1. Ni8N (space group Fm-3m): r2SCAN + spin-orbit coupling spin contribution to the magnetization 0.46 T
2. Co3Zn4 (space group I4/mmm): r2SCAN + spin-orbit coupling spin contribution to the magnetization 0.67 T
3. Zn2VTi5 (space group I4/mmm): r2SCAN + spin-orbit coupling spin contribution to the magnetization 0.18 T
4. RhCoTiSi (space group F-43m): r2SCAN + spin-orbit coupling spin contribution to the magnetization 0.45 T
5. LaNi4Ag (space group F-43m): r2SCAN + spin-orbit coupling spin contribution to the magnetization 0.19 T
6. spinel Cr2CuTe4: r2SCAN + spin-orbit coupling spin contribution to the magnetization 0.37 T; vs observed: saturation moment per atom 0.704 μB (spinel, 4 K)
7. Y4CoAg3 (space group P4/mmm): r2SCAN + spin-orbit coupling spin contribution to the magnetization 0.06 T
8. Ni2MnMg3 (space group Fd-3m): r2SCAN + spin-orbit coupling spin contribution to the magnetization 0.51 T
9. Cr5GaSe8 (space group F-43m): r2SCAN + spin-orbit coupling spin contribution to the magnetization 0.66 T
10. MnPtZn2 (space group Fm-3m): r2SCAN + spin-orbit coupling spin contribution to the magnetization 0.80 T
11. Mn7ZnN2 (space group P4/mmm): r2SCAN + spin-orbit coupling spin contribution to the magnetization 1.11 T
12. NiMnSi (space group Pnma): r2SCAN + spin-orbit coupling spin contribution to the magnetization 0.99 T; vs observed: saturation moment per atom 0.773 μB (300 K, at 20 kOe)
13. C6H8GdNO9S (space group P-1): r2SCAN + spin-orbit coupling spin contribution to the magnetization 0.30 T
14. SnNi12Mn3 (space group P4/mmm): r2SCAN + spin-orbit coupling spin contribution to the magnetization 1.09 T
15. Fr2TlCrF6 (space group Fm-3m): r2SCAN + spin-orbit coupling spin contribution to the magnetization 0.18 T
16. Co4Ca3P4 (space group I-43m): r2SCAN + spin-orbit coupling spin contribution to the magnetization 0.14 T
17. EuCs2Cl4 (space group I4/mmm): r2SCAN + spin-orbit coupling spin contribution to the magnetization 0.31 T
18. ZnRh2Co (space group Fm-3m): r2SCAN + spin-orbit coupling spin contribution to the magnetization 0.85 T
19. CuPd5Fe4 (space group P4/mmm): r2SCAN + spin-orbit coupling spin contribution to the magnetization 1.22 T
20. Sn2Fe3S2 (space group R-3m): r2SCAN + spin-orbit coupling spin contribution to the magnetization 0.71 T
21. Ni3Fe (space group Cmmm): r2SCAN + spin-orbit coupling spin contribution to the magnetization 1.38 T; vs observed: Ni3Fe (Pm-3m): saturation magnetisation 1.265 T (300 K)
22. SnRu2Mg (space group Fm-3m): r2SCAN + spin-orbit coupling spin contribution to the magnetization 0.12 T
23. ZrCo4In (space group F-43m): r2SCAN + spin-orbit coupling spin contribution to the magnetization 0.91 T
24. Ag3Mn3TiS8 (space group R-3m): r2SCAN + spin-orbit coupling spin contribution to the magnetization 0.51 T